According to Meep, on r2SCAN, Al₃FeSi₂Y₃ [P-62m] has a polarization extinction ratio (PER) of the wire grid at 365 nm of 35.2 dB and a transmittance of the wire-grid polariser at a wavelength of 365 nm of 66 %.
At the Meep, on r2SCAN level, BaK₂Mg₂Pb₅ [Immm] shows a polarization extinction ratio (PER) of the wire grid at 365 nm of 22.9 dB and a transmittance of the wire-grid polariser at a wavelength of 365 nm of 67 %.
At the Meep, on r2SCAN level, Bi₅Cu₄S₁₀ [C2/m] shows a polarization extinction ratio (PER) of the wire grid at 365 nm of 34.6 dB and a transmittance of the wire-grid polariser at a wavelength of 365 nm of 64 %.
At the Meep, on r2SCAN level, In₂Sr [P6₃/mmc] shows a polarization extinction ratio (PER) of the wire grid at 365 nm of 25.9 dB and a transmittance of the wire-grid polariser at a wavelength of 365 nm of 69 %.
At the Meep, on r2SCAN level, Sc₆Te₂Zn [P-62m] shows a polarization extinction ratio (PER) of the wire grid at 365 nm of 19.6 dB and a transmittance of the wire-grid polariser at a wavelength of 365 nm of 65 %.
At the Meep, on r2SCAN with the gap of HSE06 level, Cd₆O₈Sn [Fm-3m] shows a polarization extinction ratio (PER) of the wire grid at 365 nm of 3.8 dB and a transmittance of the wire-grid polariser at a wavelength of 365 nm of 87 %.
According to Meep, on r2SCAN+rVV10, Al₃Tc [Immm] (gap: HSE06, wavelength: 365, period: 100, width: 30, height: 200) (remark: a lower bound) has a polarization extinction ratio (PER) of the wire grid at 365 nm of 67.1 dB.
At the Meep, on PBEsol level, AcMgPb [I4/mmm] (gap: HSE06, wavelength: 365, period: 100, width: 30, height: 150) shows a polarization extinction ratio (PER) of the wire grid at 365 nm of 30.9 dB and a transmittance of the wire-grid polariser at a wavelength of 365 nm of 69 %.
At the Meep, on r2SCAN level, NTa₂Zr [P4/nmm] shows a polarization extinction ratio (PER) of the wire grid at 365 nm of 22.0 dB and a transmittance of the wire-grid polariser at a wavelength of 365 nm of 65 %.
At the Meep, on r2SCAN with the gap of HSE06 level, Ca3IrO6 [P21/c] shows a polarization extinction ratio (PER) of the wire grid at 365 nm of 11.0 dB and a transmittance of the wire-grid polariser at a wavelength of 365 nm of 78 %.
At the Meep, on r2SCAN with the gap of HSE06 level, MnPt₂Se₆ [C2/m] shows a polarization extinction ratio (PER) of the wire grid at 365 nm of 28.2 dB and a transmittance of the wire-grid polariser at a wavelength of 365 nm of 66 %.
At the Meep, on r2SCAN with the gap of HSE06 level, BBaCuLaO₅ [P4bm] shows a polarization extinction ratio (PER) of the wire grid at 365 nm of 5.2 dB and a transmittance of the wire-grid polariser at a wavelength of 365 nm of 87 %.
According to Meep, on r2SCAN, Fe5Al4Si [R-3m] (gap: HSE06, wavelength: 365, period: 100, width: 30, height: 150) has a polarization extinction ratio (PER) of the wire grid at 365 nm of 19.7 dB and a transmittance of the wire-grid polariser at a wavelength of 365 nm of 64 %.
According to Meep, on r2SCAN, SrZnBi2 [I4/mmm] has a polarization extinction ratio (PER) of the wire grid at 365 nm of 31.6 dB and a transmittance of the wire-grid polariser at a wavelength of 365 nm of 66 %.
According to Meep, on r2SCAN with the gap of HSE06, Ba₂BiIrO₆ [R-3] has a polarization extinction ratio (PER) of the wire grid at 365 nm of 4.2 dB and a transmittance of the wire-grid polariser at a wavelength of 365 nm of 89 %.
At the Meep, on r2SCAN level, PaPb₃ [Pm-3m] shows a polarization extinction ratio (PER) of the wire grid at 365 nm of 30.3 dB and a transmittance of the wire-grid polariser at a wavelength of 365 nm of 70 %.
According to Meep, on r2SCAN+U with the gap of VASP's G₀W₀@r2SCAN, BMnO₃ [C2/c] (gap: G0W0, wavelength: 365, period: 100, width: 30, height: 150) has a polarization extinction ratio (PER) of the wire grid at 365 nm of 5.8 dB and a transmittance of the wire-grid polariser at a wavelength of 365 nm of 73 %.
At the Meep, on r2SCAN+rVV10 level, Ho2InTe [Fm-3m] shows a polarization extinction ratio (PER) of the wire grid at 365 nm of 24.0 dB and a transmittance of the wire-grid polariser at a wavelength of 365 nm of 65 %.
At the Meep, on r2SCAN+rVV10 level, Sc5Ge2Te2 [Cmce] shows a polarization extinction ratio (PER) of the wire grid at 365 nm of 22.1 dB and a transmittance of the wire-grid polariser at a wavelength of 365 nm of 66 %.
According to Meep, on r2SCAN+rVV10, As₂Ba₂Mn₂O [P6₃/mmc] (gap: own, wavelength: 365, period: 100, width: 30, height: 150) has a polarization extinction ratio (PER) of the wire grid at 365 nm of 21.4 dB and a transmittance of the wire-grid polariser at a wavelength of 365 nm of 67 %.
At the Meep, on r2SCAN+rVV10 level, SnP [I4mm] shows a polarization extinction ratio (PER) of the wire grid at 365 nm of 35.6 dB and a transmittance of the wire-grid polariser at a wavelength of 365 nm of 69 %.
According to Meep, on r2SCAN+U with the gap of HSE06, Fe2O2(TeO3) [P21/c] has a polarization extinction ratio (PER) of the wire grid at 365 nm of 1.2 dB and a transmittance of the wire-grid polariser at a wavelength of 365 nm of 95 %.
At the Meep, on r2SCAN level, Cr₄LiMgSe₈ [F-43m] shows a polarization extinction ratio (PER) of the wire grid at 365 nm of 17.6 dB and a transmittance of the wire-grid polariser at a wavelength of 365 nm of 70 %.
According to Meep, on r2SCAN, K₂Ni₅Si₄ [C2/m] has a polarization extinction ratio (PER) of the wire grid at 365 nm of 15.7 dB and a transmittance of the wire-grid polariser at a wavelength of 365 nm of 62 %.
According to Meep, on r2SCAN, L21 Co₂HfSn has a polarization extinction ratio (PER) of the wire grid at 365 nm of 51.1 dB and a transmittance of the wire-grid polariser at a wavelength of 365 nm of 59 %.
At the Meep, on r2SCAN with the gap of HSE06 level, trirutile-type magnesium tantalate shows a polarization extinction ratio (PER) of the wire grid at 365 nm of 0.0 dB and a transmittance of the wire-grid polariser at a wavelength of 365 nm of 96 %.
According to Meep, on r2SCAN, La3AlO [Pm-3m] has a polarization extinction ratio (PER) of the wire grid at 365 nm of 15.6 dB and a transmittance of the wire-grid polariser at a wavelength of 365 nm of 60 %.
According to Meep, on r2SCAN+rVV10, tantalum diselenide [P-6m2] has a polarization extinction ratio (PER) of the wire grid at 365 nm of 18.2 dB and a transmittance of the wire-grid polariser at a wavelength of 365 nm of 72 %.
According to Meep, on r2SCAN, L12 Ni3Pt [Pm-3m] has a polarization extinction ratio (PER) of the wire grid at 365 nm of 24.3 dB and a transmittance of the wire-grid polariser at a wavelength of 365 nm of 70 %.
According to Meep, on r2SCAN, Dy₅P₄S [I4/m] has a polarization extinction ratio (PER) of the wire grid at 365 nm of 20.7 dB and a transmittance of the wire-grid polariser at a wavelength of 365 nm of 69 %.
At the Meep, on r2SCAN level, Co₃Fe₂Mn [P4/mmm] shows a polarization extinction ratio (PER) of the wire grid at 365 nm of 37.0 dB and a transmittance of the wire-grid polariser at a wavelength of 365 nm of 67 %.
According to Meep, on r2SCAN, AgCu₆ [Immm] has a polarization extinction ratio (PER) of the wire grid at 365 nm of 16.8 dB and a transmittance of the wire-grid polariser at a wavelength of 365 nm of 61 %.